DFT results

1. pristine tantalum (110) substrate, N atom (bonded to 2 C and Hf, and to Ta of the surface; one of 2 alike) of intact adsorbed HfCp(NMe2)3, surface coverage 0.81 nm⁻²: PBEsol ΔSCF on r2SCAN+rVV10 geometries (remark: not checked against measurements; partly dissociated, with a bond stretched by over 18%) core-level N 1s binding-energy shift (relative to N bonded to 2 C and Hf in gaseous HfCp(NMe2)3, a mean over 3 such atoms, after adding the adsorbate-free surface's work function) 0.69 eV
2. bare Ir(111), N atom (bonded to 2 C and Hf, and to Ir of the surface; one of 2 alike) of intact adsorbed Hf(NEtMe)4, coverage 0.63 per nm²: RPBE ΔSCF on r2SCAN+rVV10 geometries (remark: not checked against measurements) core-level N 1s binding-energy shift (relative to N bonded to 2 C and Hf in gaseous Hf(NEtMe)4, after adding the adsorbate-free surface's work function) 0.62 eV
3. Al₂O₃-covered GaN(0001), N atom (bonded to 3 Ga at 1.84 to 1.85 Å; 2.2 Å from the defect's centre; 6.3 Å into the GaN from the interface at the N face (000-1) of GaN) at a Ga vacancy (charge -2; spin moment 1 μB; 4.2 Å into the GaN from the interface at the N face (000-1) of GaN) in a stack: HSE06 ΔSCF (remark: atoms' shifts narrowly missed their lab check; one small model of the interface; the glass has partly ordered; the mean of any spin-split line) core-level N 1s binding-energy shift (relative to the mean line inside the GaN without the defect) -2.14 eV
4. Si₄O₅N₂ layer on the (001) surface of silicon, N atom (bonded to 3 Si at 1.71 to 1.93 Å; 4.2 Å from the defect's centre; 4.1 Å into the amorphous Si4O5N2 from the other interface) at a Si dangling bond (backed by two N and one O) with added O (charge -1; 2.7 Å into the amorphous Si4O5N2 from the interface) in a stack: PBEsol ΔSCF on HSE06 geometries (remark: atoms' shifts narrowly missed their lab check; one small model of the interface) core-level N 1s binding-energy shift (relative to the same atom without the defect) -1.51 eV, initial-state part of the N 1s shift (relative to the same atom without the defect) -1.30 eV, final-state (screening) part of the N 1s shift (relative to the same atom without the defect) -0.21 eV
5. pristine ruthenium (0001) substrate, N atom (bonded to 3 C and Al) of intact adsorbed AlH3(NMe3), surface coverage 0.99 nm⁻²: PBEsol ΔSCF on r2SCAN+rVV10 geometries (remark: not checked against measurements; the hole is probably overscreened in this small cell) core-level N 1s binding-energy shift (relative to N bonded to 3 C and Al in gaseous AlH3(NMe3), after adding the adsorbate-free surface's work function) 0.69 eV
6. hydroxylated (0001) slab of hexagonal La₂O₃ (OH coverage: 10.0 nm⁻²), N atom (in C9H24N3Zr; bonded to 2 C and Zr; accepting an H bond from O; one of 3 alike) of the adsorbed product of the step O-H* + Zr(NEtMe)4 → O-Zr(NEtMe)3* + HNEtMe, surface coverage 0.83 nm⁻²: r2SCAN ΔSCF on r2SCAN+rVV10 geometries (remark: not checked against measurements; one of several forms of this termination; the surface is metastable, as it has a lower form; the product may have lower forms; a little less sure, as it converged slowly) core-level N 1s binding-energy shift (relative to N bonded to 2 C and Zr in gaseous Zr(NEtMe)4) -1.51 eV, final-state (screening) part of the N 1s shift (relative to N bonded to 2 C and Zr in gaseous Zr(NEtMe)4) -0.75 eV
7. wurtzite GaN (P63mc), Sc on Ga's site next to interstitial H, charge +1, atom: N with 1 H at 1.03 Å, 3 Ga at 2.05 to 2.06 Å and 1 Sc at 2.15 Å, 1.0 Å from the defect: HSE06 ΔSCF on r2SCAN geometries (remark: such values missed their lab check) core-level N 1s binding-energy shift (relative to the perfect crystal) 1.57 eV
8. zircon-type ZrSiO₄, N_O-F_O associate, charge 0, atom: N with 1 Si at 1.62 Å and 2 Zr at 2.08 to 2.14 Å, part of the defect: HSE06 ΔSCF on r2SCAN geometries (remark: such values missed their lab check) core-level N 1s binding-energy shift (relative to N on O's site at charge -1) 0.70 eV
9. clean AlN(10-10), N atom (in C4H12N2Sn; bonded to 2 C and Sn, and to Al of the surface) of reacted Sn(NMe2)4 (split into C4H12N2Sn (on Al and N), C2H6N (on Al and N) and C2H6N (on Al)), surface coverage 0.59 nm⁻²: PBEsol ΔSCF on r2SCAN+rVV10 geometries (remark: not checked against measurements; other products may be lower) core-level N 1s binding-energy shift (relative to N bonded to 2 C and Sn in gaseous Sn(NMe2)4) -0.56 eV
10. a-Al₂O₃ functionalized with OH at 7.2 groups/nm², N atom (in NH; bonded to H, and to O of the surface; accepting an H bond from O) of reacted atomic N (turned into NH (with H from the slab, on O)), surface coverage 0.90 nm⁻²: r2SCAN ΔSCF on r2SCAN+rVV10 geometries (remark: not checked against measurements; one small patch, and a learned potential made the glass; the surface is metastable, as it has a lower form; other products may be lower; less sure, as electrons probably drifted into a level that the hole pulls down; about the mean of a spin-split line) core-level N 1s binding-energy shift (relative to N bonded to 3 H in gaseous NH3) -0.25 eV, final-state (screening) part of the N 1s shift (relative to N bonded to 3 H in gaseous NH3) -2.10 eV
11. pristine platinum (111) substrate, N atom (in C6H18N3Ti; bonded to 2 C and Ti) of the adsorbed product of the step Ti(NMe2)4 → Ti(NMe2)3* + NMe2*, surface coverage 0.94 nm⁻²: RPBE ΔSCF on r2SCAN+rVV10 geometries (remark: not checked against measurements; the program warned about the relaxation's electronic state; the product may have lower forms) core-level N 1s binding-energy shift (relative to N bonded to 2 C and Ti in gaseous Ti(NMe2)4, after adding the adsorbate-free surface's work function) 0.52 eV
12. Si₃N₄ on the polar planes of GaN, N atom (bonded to 3 Ga at 1.81 to 1.89 Å; 2.7 Å from the defect's centre; 1.2 Å into the GaN from the interface at the N face (000-1) of GaN) at an N vacancy (charge +3; 3.3 Å into the GaN from the interface at the N face (000-1) of GaN) in a stack: HSE06 ΔSCF (remark: atoms' shifts narrowly missed their lab check; one small model of the interface) core-level N 1s binding-energy shift (relative to the same atom without the defect) 1.64 eV